First-principles data

a wurtzite-phase AlN (0001) layer between two grounded O-terminated RuO₂ (101) contacts (8 cation planes thick, rutile RuO2 strained to fit the film, single domain, polarized from bottom to top, with one N moved from the film's outermost layer into the electrode at the bottom interface, one per 50 Å², neutral cell) was studied in PBEsol with a finer k-mesh on r2SCAN+rVV10 geometries (remark: not checked against measurements; an electrode reconstructed; the vacancy moved or changed its form; the defect may be spread over several sites), where its energy cost of moving the N atom from the film into the electrode equals -1.29 eV.